DFT results

Compound, Case, Method, Remark, net energy change from isolated reactants to isolated products [eV], ΔE_rxn from isolated reactants to adsorbed products (before desorption) [eV], E_des of the gaseous product [eV]
hydrogen-terminated germanium (111) with one Ge-H bond per top-layer atom, "etch step (*Ge)Ge(OH)3 + H2O(g) → *GeH + Ge(OH)4(g) (H2O breaking the last Ge-Ge back bond; once the site has reacted with 2 H2O), 1.25 nm² slab model", r2SCAN+rVV10, not checked against measurements; may include the relief of strain in an etched pit, 0.01, -0.41, 0.42